First-principles data

LDA predicts that SnGe2N4 [P21/m] has an electron effective mass of 0.24 m_e. rev-vdW-DF2 predicts that a 2D form of monoclinic PdSeO$_3$ [P2$_1$/m, No. 11] (1 ML) (remark: doubtful) has an electron effective mass of 2.00 m_e. mBJ gives InPN2O [Cm] an electron effective mass of 0.44 m_e. PBEsol gives trigonal Cd$_3$Mg$_2$ZnTe$_6$ [P31m, No. 157] an electron effective mass of 0.10 m_e. PBE+D3(BJ) gives monoclinic ordered Sb$_2$Se$_{1.5}$Te$_{1.5}$ [Pm, No. 6] an electron effective mass of 0.24 m_e. LDA gives cubic Ba$_4$Zr$_3$PbO$_{12}$ [Im$\bar{3}$m, No. 229] an electron effective mass of 0.37 m_e. PBE predicts that monoclinic Hf$_4$Te$_3$SO$_{20}$ [Pm, No. 6] has an electron effective mass of 0.89 m_e. SCAN predicts that rhombohedral AlGaS$_3$ [R3c, No. 161] (remark: doubtful) has an electron effective mass of 0.23 m_e. PBEsol predicts that MgZnLa4O8 [Cmmm] has an electron effective mass of 0.55 m_e. PBEsol predicts that Cu3TaSe2S2 [Cmm2] (remark: doubtful) has an electron effective mass of 1.11 m_e. WC gives a 2D form of α-MgCl$_2$ (3L) an electron effective mass of 0.36 m_e. revPBE predicts that monoclinic Tl$_2$SrPbI$_6$ [C2/m, No. 12] has an electron effective mass of 0.39 m_e. r2SCAN predicts that orthorhombic ordered Ba$_{0.5}$Sr$_{0.5}$Hf$_{0.5}$Ti$_{0.5}$O$_3$ [Pmmm, No. 47] has an electron effective mass of 0.71 m_e. r2SCAN predicts that orthorhombic ZnCl$_2$ has an electron effective mass of 0.45 m_e. PBE+D3(BJ) gives CdZn3Se2Te2 [Cmm2] an electron effective mass of 0.08 m_e. r2SCAN+D3(BJ) gives monoclinic ordered Sb$_2$Se$_{1.25}$S$_{1.75}$ [Pm, No. 6] an electron effective mass of 0.37 m_e. r2SCAN+D3(BJ) predicts that tetragonal ZnSn$_3$O$_4$ [I4mm, No. 107] has an electron effective mass of 0.33 m_e. LDA gives orthorhombic Ge$_2$NBr [Pmn2$_1$, No. 31] an electron effective mass of 0.36 m_e. PBE+D3(BJ) predicts that a 2D form of tetragonal PbF$_4$ [I4/mmm, No. 139] (3L) has an electron effective mass of 0.83 m_e. r2SCAN+D3(BJ) predicts that Na6SbPS8 [P-4] has an electron effective mass of 0.65 m_e. r2SCAN+D3(BJ) predicts that triclinic H$_5$As$_2$PO$_{10}$ [P$\bar{1}$, No. 2] has an electron effective mass of 0.56 m_e. PBE predicts that monoclinic ordered Hf$_{0.5}$Ti$_{0.5}$S$_2$ [Pc, No. 7] has an electron effective mass of 0.87 m_e. rev-vdW-DF2 gives WMoO6 [Pm] (remark: doubtful) an electron effective mass of 0.74 m_e. SCAN predicts that monoclinic Al$_3$Ga$_3$As$_4$Sb$_2$ [Cm, No. 8] has an electron effective mass of 0.06 m_e.